Computed values

Mn₂Sr₃O₅ (No. 65); DFT-PBEsol; total magnetic moment per atom 0.7 μB per atom
Cu₄MoNb₅ (No. 123); DFT-PBEsol; formation enthalpy 0.1 eV atom⁻¹